{"formula": "InGaZnO4", "sg": "P2/m", "case": "Se on O's site, Ga and Zn ordered in rows, charge +3, spin 1/2, on the O site with 1 Ga and 3 In at a mean 2.15 Å, about C1 symmetry, nucleus: Se with 1 O at 1.84 Å, 2 In at 2.50 to 2.89 Å and 1 Ga at 2.63 Å, part of the defect and with the most spin", "xc": "HSE06", "remark": "this charge is never the stable one; the isotropic part lacks core polarization; in a test radical the isotropic part was over 25% off the all-electron value", "principal ⁷⁷Se hyperfine value (smallest in size) [MHz]": 497, "principal ⁷⁷Se hyperfine value (middle in size) [MHz]": 506, "principal ⁷⁷Se hyperfine value (largest in size) [MHz]": 1255}